DFT results

[transition-state theory on rev-vdW-DF2//r²SCAN+rVV10 (no better than guessing on published processes)] adsorbate-free TiN(100) versus a-Si₃N₄ with coverages of 4.3 NH₂ nm⁻² and 4.3 NH nm⁻², initial uptake of (benzene)(1,3-cyclohexadiene)ruthenium after the inhibitor acetic acid (100 Pa; a full layer wherever it stays), precursor at 10 Pa (remark: this method missed its lab check on sticking probabilities; first steps on ideal surfaces, not a film's selectivity; one patch of a glass that a learned potential made; the limits are for a further step that takes 1 s or no time; the slab has a lower form; this approach missed its lab check on selectivity; uptake on Si3N4 may be too low; uptake on TiN(100) is rough): lower limit of lg(r_TiN(100)/r_Si₃N₄) at 150 °C = -32.8, lower limit of lg(r_TiN(100)/r_Si₃N₄) at 250 °C = -26.6, lower limit of lg(r_TiN(100)/r_Si₃N₄) at 350 °C = -22.4, upper limit of the base-10 logarithm of the uptake rate on TiN(100) relative to Si₃N₄ at 150 °C = -21.3, upper limit of the base-10 logarithm of the uptake rate on TiN(100) relative to Si₃N₄ at 250 °C = -14.5, upper limit of the base-10 logarithm of the uptake rate on TiN(100) relative to Si₃N₄ at 350 °C = -10.8